DFT results

ReB3 [R-3m], +1.5% biaxial strain in the (0001) plane / PBEsol / mean density of states in a window of roughly ±0.2 eV centred on EF 0.349 states/eV per atom / strain energy 6.309 meV/atom / average in-plane normal stress (+ tensile, − compressive) 7.278 GPa
ZrGe4SiN8 [I-4] / HSE06 / calculated minimum direct band gap 3.274 eV
TaNbC2 [P2/m], P2/m order / WC / mean density of states in a window of roughly ±0.4 eV centred on EF 0.341 states/eV per atom
Ir₃RhPt₂ [P3m1] / MACE-MPA-0 (machine-learned potential) / volume 14.8 Å³/atom
C₁₀H₂₂Cl₄Se₂Sn [C2/c], at 0.5 GPa / HSE06+D3 / distance from Cl to its farthest first-shell neighbor 3.261 angstrom / ΔV/V -5.581 %
AgGaS₂ [P3m1], -1.5% uniaxial strain along [11-20] / PBEsol / strain energy 1.062 meV/atom / uniaxial stress (+ tensile, − compressive) -1.224 GPa
Sb₂O₃ [P2₁/c] / HSE06@PBE / calculated energy band gap 3.12 eV; vs experiment: Sb2O3 (phase not stated): band gap 4.2 eV
In₃Al₃Sb₄As₂ [P3m1] / LDA (remark: doubtful: it includes the strain energy of another functional's geometry) / formation energy per atom -0.15 eV atom⁻¹